DFT results

formula; case; method; remark; result
isolated system of one neutral nitrogen atom and one neutral rubidium atom; lowest state found, head-on (180° c.m. scattering), c.m. energies; scalar-relativistic MP2; not checked against measurements; "distance of closest approach (at 1000 eV) 0.408 Å; distance of closest approach (at 3000 eV) 0.2602 Å"
isolated system of one neutral sulfur atom and one neutral tellurium atom; lowest state found, head-on (180° c.m. scattering), c.m. energies; scalar-relativistic r2SCAN; "not checked against measurements; the basis may hold a barely bound electron too tightly"; distance of closest approach (at 3000 eV) 0.3897 Å
an isolated pair of neutral K and Bi atoms; lowest electronic state found, head-on collision, by centre-of-mass energy; scalar-relativistic CCSD(T); not checked against measurements; "distance of closest approach (at 300 eV) 0.901 Å; distance of closest approach (at 1000 eV) 0.645 Å; distance of closest approach (at 3000 eV) 0.4509 Å"
an isolated pair of neutral Ne and Bi atoms; lowest electronic state found, head-on collision, by centre-of-mass energy; scalar-relativistic CCSD(T); "not checked against measurements; lacks spin-orbit coupling, which matters here"; "distance of closest approach (at 1 eV) 2.357 Å; distance of closest approach (at 3 eV) 1.990 Å; distance of closest approach (at 10 eV) 1.580 Å; distance of closest approach (at 30 eV) 1.301 Å; distance of closest approach (at 100 eV) 1.026 Å"
isolated system of one neutral magnesium atom and one neutral cobalt atom; lowest state found, head-on (180° c.m. scattering), c.m. energies; scalar-relativistic r2SCAN; not checked against measurements; "distance of closest approach (at 300 eV) 0.642 Å; distance of closest approach (at 1000 eV) 0.4298 Å; distance of closest approach (at 3000 eV) 0.2841 Å"
isolated system of one neutral silver atom and one neutral rhenium atom; lowest state found, head-on (180° c.m. scattering), c.m. energies; scalar-relativistic CCSD(T); "not checked against measurements; lacks spin-orbit coupling, which matters here"; "distance of closest approach (at 1 eV) 2.147 Å; distance of closest approach (at 3 eV) 1.995 Å; distance of closest approach (at 10 eV) 1.758 Å; distance of closest approach (at 30 eV) 1.492 Å; distance of closest approach (at 100 eV) 1.207 Å"
isolated system of one neutral lithium atom and one neutral cobalt atom; lowest state found, head-on (180° c.m. scattering), c.m. energies; scalar-relativistic MP2; not checked against measurements; "distance of closest approach (at 1000 eV) 0.2598 Å; distance of closest approach (at 3000 eV) 0.1511 Å"
isolated system of one neutral sulfur atom and one neutral krypton atom; lowest state found, head-on (180° c.m. scattering), c.m. energies; scalar-relativistic LDA; not checked against measurements; "distance of closest approach (at 1000 eV) 0.523 Å; distance of closest approach (at 3000 eV) 0.3464 Å"
isolated system of one neutral fluorine atom and one neutral copper atom; lowest state found, head-on (180° c.m. scattering), c.m. energies; scalar-relativistic PBE0; not checked against measurements; "distance of closest approach (at 1 eV) 1.310 Å; distance of closest approach (at 3 eV) 1.262 Å; distance of closest approach (at 10 eV) 1.153 Å; distance of closest approach (at 30 eV) 0.998 Å; distance of closest approach (at 100 eV) 0.782 Å; distance of closest approach (at 300 eV) 0.579 Å"
isolated system of one neutral magnesium atom and one neutral ruthenium atom; lowest state found, head-on (180° c.m. scattering), c.m. energies; scalar-relativistic PBE0; not checked against measurements; "distance of closest approach (at 1000 eV) 0.504 Å; distance of closest approach (at 3000 eV) 0.3346 Å"
an isolated pair of neutral O and Ba atoms; lowest electronic state found, head-on collision, by centre-of-mass energy; scalar-relativistic CCSD(T); not checked against measurements; "distance of closest approach (at 1 eV) 1.449 Å; distance of closest approach (at 3 eV) 1.402 Å; distance of closest approach (at 10 eV) 1.293 Å; distance of closest approach (at 30 eV) 1.137 Å; distance of closest approach (at 100 eV) 0.927 Å; distance of closest approach (at 300 eV) 0.704 Å"
isolated system of one neutral sulfur atom and one neutral calcium atom; lowest state found, head-on (180° c.m. scattering), c.m. energies; scalar-relativistic PBE0; not checked against measurements; "distance of closest approach (at 1 eV) 1.742 Å; distance of closest approach (at 3 eV) 1.667 Å; distance of closest approach (at 10 eV) 1.494 Å; distance of closest approach (at 30 eV) 1.229 Å; distance of closest approach (at 100 eV) 0.953 Å; distance of closest approach (at 300 eV) 0.700 Å"
isolated system of one neutral oxygen atom and one neutral platinum atom; lowest state found, head-on (180° c.m. scattering), c.m. energies; scalar-relativistic Hartree-Fock; not checked against measurements; "distance of closest approach (at 300 eV) 0.689 Å; distance of closest approach (at 1000 eV) 0.490 Å; distance of closest approach (at 3000 eV) 0.3317 Å"
an isolated pair of neutral Ru and La atoms; lowest electronic state found, head-on collision, by centre-of-mass energy; scalar-relativistic r2SCAN; not checked against measurements; "distance of closest approach (at 300 eV) 0.964 Å; distance of closest approach (at 1000 eV) 0.715 Å; distance of closest approach (at 3000 eV) 0.519 Å"
isolated system of one neutral nickel atom and one neutral molybdenum atom; lowest state found, head-on (180° c.m. scattering), c.m. energies; scalar-relativistic PBE0; not checked against measurements; "distance of closest approach (at 1 eV) 1.785 Å; distance of closest approach (at 3 eV) 1.654 Å; distance of closest approach (at 10 eV) 1.458 Å; distance of closest approach (at 30 eV) 1.252 Å; distance of closest approach (at 100 eV) 1.014 Å; distance of closest approach (at 300 eV) 0.803 Å"
isolated system of one neutral germanium atom and one neutral technetium atom; lowest state found, head-on (180° c.m. scattering), c.m. energies; scalar-relativistic CCSD(T); not checked against measurements; "distance of closest approach (at 1 eV) 1.782 Å; distance of closest approach (at 3 eV) 1.708 Å; distance of closest approach (at 10 eV) 1.560 Å; distance of closest approach (at 30 eV) 1.356 Å; distance of closest approach (at 100 eV) 1.092 Å; distance of closest approach (at 300 eV) 0.849 Å"